According to r2SCAN ΔSCF on r2SCAN+rVV10 geometries, a C atom (in C2H6Al; bonded to 3 H and Al; one of 2 alike) of reacted AlMe3 (split into C2H6Al (on O) and CH3 (on Si)) on OH-terminated amorphous SiO₂ (4.1 OH nm⁻²) (coverage 0.69 per nm²) (remark: its lab check passed, but had no case like this; one small patch, and a learned potential made the glass; the surface is metastable, as it has a lower form; other products may be lower) has a C 1s binding energy (referenced to the vacuum level of the adsorbate-free surface, calibrated to one measured line) of 288.84 eV.
According to RPBE ΔSCF on r2SCAN+rVV10 geometries, a C atom (bonded to H and 2 C, and to 2 Ru of the surface; one of 3 alike) of intact adsorbed Mo(C6H6)2 on adsorbate-free Ru (0001) facet (coverage 0.99 per nm²) (remark: its lab check passed, but had no case like this; partly dissociated, with a bond stretched by over 18%; at best metastable, as a reacted form is lower) has a C 1s binding energy (referenced to the Fermi level, calibrated to one measured line) of 284.80 eV.
At the RPBE ΔSCF on r2SCAN+rVV10 geometries level, a C atom (in C4H10Al; bonded to 2 H, C and Al; one of 2 alike) of reacted AlEt3 (split into C4H10Al (on O) and C2H5 (on Mo)) on p(2×1)-O/Mo(110) (0.5 ML, threefold hollow) (coverage 0.89 per nm²) (remark: its lab check passed, but had no case like this; other products may be lower) shows a C 1s binding energy (referenced to the Fermi level, calibrated to one measured line) of 283.25 eV.
At the PBEsol ΔSCF on r2SCAN+rVV10 geometries level, a C atom (in C8H13HfO; bonded to 3 H and Hf, and to Hf of the surface) of the adsorbed product of the step O-H* + Hf(MeCp)2Me(OMe) → O-Hf(MeCp)Me(OMe)* + MeCpH on hydroxylated monoclinic HfO₂(-111) surface (2.3 terminal OH/nm², 2.3 bridging OH/nm²) (coverage 0.76 per nm²) (remark: its lab check passed, but had no case like this; the product may have lower forms) shows a C 1s binding energy (referenced to the vacuum level of the adsorbate-free surface, calibrated to one measured line) of 288.43 eV.